[RPBE//rev-vdW-DF2] the reaction Rh(C2H4)2(acac)* → Rh(C2H4)2* + acac* on Rh(211) precovered with 4.5 Si per nm², 1.78 nm² cell, acac: acetylacetonate (remark: it binds differently on the clean surface): energy of the transition state less that on the clean surface, both relative to the gas = 0.11 eV
[r2SCAN+rVV10//rev-vdW-DF2] reaction Mo(CH2CHCH2)Cp(CO)2* → MoCp(CO)2* + CH2CHCH2* on Mo(110) precovered with 4.6 O per nm², 1.75 nm² cell (remark: the same calculation in rev-vdW-DF2 missed its lab check on clean surfaces' barriers; the clean surface's value is doubtful): energy of the transition state less that on the clean surface, both relative to the gas = 0.71 eV
[rev-vdW-DF2] the reaction Ru(C2H5)Cp(CO)2* → Ru(CH3CH)Cp(CO)2* + H* on Ru(10-15) precovered with 8.9 NH per nm², 1.69 nm² cell (remark: this method missed its lab check on clean surfaces' barriers; it binds differently on the clean surface): energy of the transition state less that on the clean surface, both relative to the gas = 1.32 eV
[rev-vdW-DF2] reaction Ir(cod)(Cp)* → Ir(Cp)* + cod* on Ir(111) precovered with 5.6 NH per nm², 1.61 nm² cell, cod: 1,5-cyclooctadiene (remark: this method missed its lab check on clean surfaces' barriers; the layer has a lower arrangement that the search missed; the search may have missed a lower arrangement of the layer; DFT didn't follow the whole path; it binds differently on the clean surface; the clean surface's value is doubtful): energy of the transition state less that on the clean surface, both relative to the gas = 0.69 eV